Calculated properties

When a neutral missing carbon atom (v_C) in HfZr₃CN₃ (space group P4mm) (32-atom supercell) is calculated with rev-vdW-DF2, the N(E) within ~0.4 eV of EF is 0.309 states/eV per atom.